DFT results

crystal & symmetry & case & theory & remark & result \\
\hline
unsupported 6-cation-layer slab model of the rutile (P42/mnm) GeO$_2$ (101) surface & - & 2×1 slab, coverage of 1 NH$_3$ per 46 Å² on each face & r2SCAN+rVV10 & not checked against measurements & spacing between cation layers 1 and 2 (counted from the surface, mean of both faces) 2.370 Å; spacing between cation layers 2 and 3 (counted from the surface, mean of both faces) 2.422 Å; spacing between cation layers 3 and 4 (counted from the surface, mean of both faces) 2.403 Å \\
CoCl2(10-14) & - & reaction Co(hfac)* + Cl* + Hhfac(g) → Co(hfac)2* + HCl(g) at a top Co atom (originally bonded to 5 Cl), 1.49 nm² cell & ωB97M-V//r2SCAN+rVV10 & not checked against measurements; crowded by its periodic images & reaction energy of the ligand's uptake 0.04 eV \\
TiN (titanium mononitride) & Fm-3m & uniaxial strain ⊥ (100), zero transverse strain & RPBE & - & true tensile stress (at 1.2% tensile strain) 6.13 GPa; true tensile stress (at 3% tensile strain) 13.6 GPa; true tensile stress (at 6% tensile strain) 22.7 GPa \\
Hf$_3$As$_2$ & Pnma & r²SCAN geometry, b < c < a setting & DFT-r2SCAN & - & mean Fermi velocity 3.45 ×10⁵ m/s \\
amorphous In-Zn oxide (In:Zn = 5:1) & - & O atom (bonded to 2 In and 1 Zn; 2.75 Å from the defect) at an O vacancy (charge 0; the missing O was bonded to 1 In and 2 Zn; nearest metals In at 1.7 Å, Zn at 1.7 Å, Zn at 2.6 Å, In at 3.5 Å and In at 3.6 Å) & DFT-r2SCAN & such values missed their lab check; a learned potential made the glass & quadrupole coupling C_Q of ¹⁷O 5.04 MHz; field-gradient asymmetry η 0.58 \\
the aqueous cleavage of the Ga-O bond of Ga(OH)2(H2O)-OZn(OH)(H2O)2 (a cluster model of an oxide of In, Ga, Zn or Sn, such as IGZO or ITO) by H2O2 (keeping its O-O bond) & - & 3 further explicit waters, etchant at 1 mol/L, a path on which the metal first binds the new group & ωB97M-V/SMD//B3LYP-D4 & this method missed its lab check; the change with temperature is unreliable; the metal has fewer neighbors than in many solids, so may react far more easily than its film; the metal may hold too few waters; ωB97M-V's barriers on metals are below measured ones; forms with a further bridge, which can be much lower, were left out & Gibbs energy barrier at 80 °C (largest rise from the reactants or any minimum reached first) 55.2 kJ/mol; log10 of the Eyring rate per bond in s⁻¹ (80 °C, 1 mol/L of etchant) 4.7 \\
Ga-Zn-O in the amorphous phase (Ga:Zn at. ratio 5:1) & - & O vacancy (charge +1; the missing O was bonded to 3 Ga; nearest metals Ga at 1.5 Å, Ga at 1.9 Å, Ga at 2.2 Å, Ga at 3.2 Å and Ga at 3.6 Å) & LAK on r2SCAN geometries & not checked against measurements; a learned potential made the glass; this form is never the stable one in HSE06 & standard deviation of the whole ESR pattern from In, Ga and H hyperfine splittings 70.7 mT; standard deviation of the whole ESR pattern from In, Ga and H hyperfine splittings (without the nucleus that adds most) 37.2 mT; participation ratio of the spin (as a share of a cell of about 170 atoms) 0.046 \\
Ru(0001) (clean surface) & - & reaction Hf(OtBu)4 → Hf(OtBu)3* + OtBu* (Hf(OtBu)4 = tetrakis(tert-butoxo)hafnium) at a full inhibitor layer of aniline (bound by aniline → C6H6N* + ½ H2; 1.9 per nm²), 1.57 nm² periodic slab, gas held at 10 Pa & transition-state theory on optB88-vdW//r2SCAN+rVV10 & not checked against measurements; the product can fall back, so it assumes a further step that takes 1 s; with estimated vibrations & log10 of the net rate per site in s⁻¹, ignoring competing reactions (150 °C) -5.7; log10 of the net rate per site in s⁻¹, ignoring competing reactions (250 °C) -7.6; log10 of the net rate per site in s⁻¹, ignoring competing reactions (350 °C) -9.2 \\
the gas-phase insertion Pt(MeCp)(CH3)3 + SiH2 → Pt(SiH2CH3)(MeCp)(CH3)2 & - & - & r2SCAN-D4//ωB97X-D3(BJ) & the same calculation in ωB97M-V missed its lab check on activation energies; a lower saddle may exist & activation enthalpy at 298 K (from separated reactants, singlet path) -29.0 kJ/mol \\
one argon atom on free-standing single-layer hexagonal BN containing a single boron vacancy & - & physically adsorbed & r2SCAN+rVV10 & - & net spin moment 1 μB; size of the largest atomic moment that opposes the main one (in its PAW sphere) 0.55 μB; size of the largest atomic moment (in its PAW sphere) 0.61 μB \\
gaseous Rh(allyl) & - & name: (allyl)rhodium & PBE0-D3(BJ)//ωB97X-D3(BJ) & not checked against measurements & vertical ionization energy 6.92 eV; adiabatic ionization energy 6.86 eV; vertical electron affinity 0.25 eV \\
single gas-phase pair of neutral In and Ir atoms & - & lowest state found, referenced to the free atoms & scalar-relativistic Hartree-Fock & not checked against measurements; lacks spin-orbit coupling, which matters here & interaction energy (1.8 Å apart) 9.960 eV; interaction energy (2 Å apart) 3.604 eV; interaction energy (2.2 Å apart) 0.911 eV; interaction energy (2.4 Å apart) -0.393 eV \\